DFT results

Co2Fe2Ni3Pt (P4mm, #99), Au(Co), on 1 of 8 sublattice sites by DFT-PBE -> N(E) within ~0.4 eV of E_F 0.839 states/eV per atom, spin polarization around the Fermi energy -53.57 %, M_tot per cell 43.91 μB, largest on-site spin moment 2.978 μB
MoNbS4 (C2/m, #12) by PBE+D3(BJ) (remark: doubtful) -> N(E) within ~0.4 eV of E_F 0.448 states/eV per atom
hexagonal NNi3, N(i)⁰, periodic cell with 24 atoms by BLYP -> N(E) within ~0.4 eV of E_F 0.621 states/eV per atom
AgCuMn2Sb2 (P-4m2, #115) by DFT-PBEsol -> N(E) within ~0.4 eV of E_F 0.523 states/eV per atom, largest on-site spin moment 3.536 μB
rutile CrO2 (P42/mnm), Fe substituting for Cr, 25% Fe by PBE+U -> N(E) within ~0.4 eV of E_F 0.250 states/eV per atom, spin polarization around the Fermi energy 97.84 %, M_tot per cell 10 μB, largest on-site spin moment 3.738 μB
InNa3O2 (Pmmm, #47) by DFT-r2SCAN -> N(E) within ~0.4 eV of E_F 0.231 states/eV per atom
W3ReS8 (Pmm2), Cl substituting for S (site 4 of 4), 6.25% Cl by GFN1-xTB (tight binding) -> N(E) within ~0.4 eV of E_F 0.180 states/eV per atom
L12 NiPt3 (Pm-3m, #221) by LAK (remark: not the ground state) -> N(E) within ~0.4 eV of E_F 1.103 states/eV per atom, spin polarization around the Fermi energy -44.00 %, largest on-site spin moment 1.165 μB